DFT results

1. Mo3Al (Pm-3n), Y_Mo, rich limits set by the pure elements or spontaneous vacancies, ignoring other compounds: optB86b-vdW on r2SCAN geometries (remark: not checked against measurements) solution energy (Mo-rich, Y from bulk Y) 1.89 eV, solution energy (Al-rich, Y from bulk Y) 1.59 eV
2. Ta2C (P-3m1), Pd_C, rich limits set by the pure elements or spontaneous vacancies, ignoring other compounds: RPBE on r2SCAN geometries (remark: not checked against measurements) solution energy (Ta-rich, Pd from bulk Pd) 4.69 eV, solution energy (C-rich, Pd from bulk Pd) 6.68 eV
3. PtAl2 (Fm-3m), Au on Al's site: optB86b-vdW on r2SCAN geometries (remark: not checked against measurements) solution energy (against bulk Au and bulk Al) 1.32 eV
4. excess Ir atom in non-crystalline Ga2O3, charge +3, Fermi level at mid-gap, mean over cells' lowest sites: r2SCAN (remark: not checked against measurements; a learned potential made the glass; the glass settled further in some cells) solution energy (against bulk Ir) 1.12 eV, solution energy (against a free Ir atom) -5.99 eV